1. Al2GaInN4 [#82], Al-site Zn (site 2 of 2), 1 in 8: PBE unit-cell parameter a 4.611 Å, unit cell dimension c 9.202 Å, mean dopant-site bond length (CN = 4) 2.042 Å, change in average atomic volume 1.035 %
2. ZnCd4MgO6 [#8]: MACE-MPA-0 (machine-learned potential) bulk modulus K 132 GPa
3. WSSe [#6]: rev-vdW-DF2 mean atomic volume 19 Å^3/atom
4. SnMg4SiGe2O12 [#1]: SevenNet-l3i5 (machine-learned potential) formation energy -2.1 eV atom⁻¹
5. Al4As3P [#215]: PBEsol (remark: doubtful) mean clamped-ion dielectric constant 9.194, zero-frequency electronic refractive index (directional average) 3.032
6. Ga4SbAs3 [#215]: MACE-MPA-0 (machine-learned potential) mean atomic volume 25 Å^3/atom
7. TaLaBa2O6 [#12], (010)-oriented surface, 6.1 Å film: PBE EA 1.6 eV
8. NbTa2Hf2C5 [#12], C-site S (next to 1 Hf, 2 Nb and 3 Ta), 1 in 15: PET-OMat-S (machine-learned potential) ΔE_sub 0.6 eV